## D022 NbPd3 (I4/mmm)
DFT-r2SCAN results
plasma energy ħω_p (r2SCAN): 4.52 eV
line resistivity at 8 nm linewidth and 300 K (square cross-section, r2SCAN): 23.3 μΩ-cm
Ziman resistivity ρe-ph at T = 77 K: 1.99 μΩ-cm
temperature coefficient of the phonon-limited resistivity at room temperature in r2SCAN: 0.36 % per K
Drude mean free time of electrons at room temperature from the r2SCAN functional: 18.2 fs
ρ_max/ρ_min over crystal directions in r2SCAN: 1.79